Computed values

Compound & Case & Theory & Remark & N dopant formation energy with NH$_{3}$ as the source and H$_{2}$O as the sink [eV per N] & Δ(E$_{vac}$,near − E$_{vac}$,far) on doping (faces near to and far from the dopants) [eV] \\
\hline
vacuum-separated HfO$_{2}$ (100) slab containing 6 cation planes and constructed from the non-centrosymmetric orthorhombic structure (space group Pca2_1) & polar axis c, 1×2 cell, bare, doped with 2 N for O and 1 O vacancy per 51 Å² cell, dopants in the outermost cation layer & r2SCAN+rVV10 & not checked against measurements; the doped film is only metastable & 2.992 & -0.26 \\